According to r²SCAN, Al on Ga's site next to Zn on Ga's site in wurtzite GaN (space group P63mc) (charge -1) (remark: such values missed their lab check) has an initial-state ΔBE(N 1s) vs. defect-free crystal (single atom at r = 1.1 Å from defect center) of -1.12 eV, a mean initial-state N 1s binding energy shift of 2 atoms at 2.5 Å from the defect centre, relative to the pristine crystal of -0.54 eV, a mean initial-state N 1s binding energy shift of 2 atoms at 2.6 Å from the defect centre, relative to the pristine crystal of -0.86 eV, an initial-state ΔBE(N 1s) vs. defect-free crystal (single atom at r = 3.3 Å from defect center) of -0.53 eV and an initial-state ΔBE(N 1s) vs. defect-free crystal (single atom at r = 3.4 Å from defect center) of -0.84 eV.